First-principles data

1. the second transition state in the aqueous cleavage of the Ge-O bond of Ge(OH)F2-OGe(OH)3 (a cluster model of GeO2) by HF with H3O⁺, 3 further explicit waters, etchant at 1 mol/L, its parts already together, associative path; at this point: Ge-O forms: B3LYP-D4/C-PCM Ge-O distance (bond to the leaving group) 1.831 Å, magnitude of the imaginary frequency 77 cm-1, Ge-O distance (forming bond) 3.156 Å, angle between the forming bond and the bond to the leaving group 70 degrees
2. the first intermediate in the aqueous cleavage of the Ge-O bond of Ge(OH)F2-OGe(OH)3 (a cluster model of GeO2) by HCl, 3 further explicit waters, etchant at 1 mol/L, its parts already together, associative path; at this point: adduct: B3LYP-D4/C-PCM Ge-O distance (bond to the leaving group) 1.793 Å, Ge-Cl distance (new bond) 2.188 Å, angle between the new bond and the bond to the leaving group 117 degrees
3. third TS in the Ge-O bond-breaking reaction between HF2⁻(aq) and the GeO2 model cluster GeCl(OH)2-OGeH3, 3 further explicit waters, etchant at 1 mol/L, associative path; at this point: Ge-O breaks: B3LYP-D4/C-PCM Ge-O distance (bond to the leaving group) 2.845 Å, magnitude of the imaginary frequency 58 cm-1
4. second intermediate in the aqueous cleavage of the Ge-O bond of GeF3-OSiH3 (a cluster model of SiGe's oxide) by water, 3 further explicit waters, in pure water, associative path; at this point: adduct: B3LYP-D4/C-PCM Ge-O distance (bond to the leaving group) 1.810 Å
5. gaseous Ge(OH): PBE0-D3(BJ) Ge-O distance (centre to ligand) 1.783 Å, intrinsic atomic orbital charge on the central Ge 0.39 e, Bader charge on the central Ge 0.63 e
6. third transition state in the aqueous cleavage of the Ge-O bond of GeCl3-OGeH3 (a cluster model of GeO2) by H2O2 (keeping its O-O bond), 3 further explicit waters, etchant at 1 mol/L, associative path; at this point: H transfer: B3LYP-D4/C-PCM Ge-O distance (bond to the leaving group) 1.921 Å, magnitude of the imaginary frequency 506 cm-1
7. gaseous Ge(O)Me2⁻, doublet, anion of: dimethyloxogermanium: ωB97X-D3(BJ) Ge-O distance 1.700 Å, Ge-C distance (center to ligand) 2.016 Å, C-Ge-C angle 102 degrees, C-Ge-O angle 113 degrees
8. second intermediate in the aqueous cleavage of the Ge-O bond of Ge(OH)3-OGe(OH)3 (a cluster model of GeO2) by water, 3 further explicit waters, in pure water, associative path; at this point: adduct: B3LYP-D4/C-PCM Ge-O distance (bond to the leaving group) 1.903 Å
9. second intermediate in the aqueous cleavage of the Ge-O bond of Ge(OH)2F-OSiH3 (a cluster model of SiGe's oxide) by HCl, 3 further explicit waters, etchant at 1 mol/L, its parts already together, associative path; at this point: adduct: B3LYP-D4/C-PCM Ge-O distance (bond to the leaving group) 1.999 Å, Ge-Cl distance (new bond) 2.186 Å, angle between the new bond and the bond to the leaving group 90 degrees
10. first transition state in the aqueous cleavage of the Ge-O bond of Ge(OH)3-OSiH3 (a cluster model of SiGe's oxide) by HO2⁻ (keeping its O-O bond), 3 further explicit waters, etchant at 1 mol/L, associative path; at this point: Ge-O forms: B3LYP-D4/C-PCM Ge-O distance (bond to the leaving group) 1.790 Å, magnitude of the imaginary frequency 80 cm-1, Ge-O distance (forming bond) 2.907 Å, angle between the forming bond and the bond to the leaving group 175 degrees
11. intermediate species in Ge–O bond rupture through attack of OH⁻ on Ge(OH)3-OGeH3 (a molecular model of GeO2) in aqueous medium, 3 further explicit waters, etchant at 1 mol/L, associative path; at this point: adduct: B3LYP-D4/C-PCM Ge-O distance (bond to the leaving group) 1.881 Å
12. third intermediate in the aqueous cleavage of the Ge-O bond of GeCl2(OH)-OGeH3 (a cluster model of GeO2) by acid hydrolysis with H3O⁺, 3 further explicit waters, etchant at 1 mol/L, associative path; at this point: adduct: B3LYP-D4/C-PCM Ge-O distance (bond to the leaving group) 1.973 Å